- YZnAsO (R3̄m): r2SCAN meta-GGA nearest-neighbour bond length d(Y–O) 2.22 Å, nearest-neighbour bond length d(Zn–As) 2.43 Å
- HfCu₄Zn₈ intermetallic (I4/mmm): r2SCAN meta-GGA distance between nearest copper atoms 2.43 Å, nearest-neighbour bond length d(Cu–Zn) 2.47 Å, nearest-neighbour bond length d(Hf–Zn) 2.94 Å